DFT results

DD-PBE0 on HSE06 geometries predicts that the complex formed by carbon substituting for oxygen and yttrium substituting for aluminum in corundum (aluminum oxide) (charge 0, spin 1, about C1 symmetry, nucleus: Al with 5 O at 1.84 to 2.02 Å and 1 C at 2.10 Å, 2.1 Å from the atom with the most spin) has a ²⁷Al nuclear quadrupole coupling constant (NQCC) of -3.96 MHz and an atomic spin population (Voronoi partitioning) of 0.058 electrons.

PBEsol on HSE06 geometries gives vanadium (V, which isn't a vacancy) on Al's site in wurtzite AlN [P63mc] (charge 0, spin 1, about C3v symmetry, nucleus: Al with 4 N at 1.88 to 1.90 Å, 3.05 Å from the atom with the most spin, mean of 3 alike) a ²⁷Al nuclear quadrupole coupling constant (NQCC) of 1.81 MHz and an atomic spin population (Voronoi partitioning) of 0.006 electrons.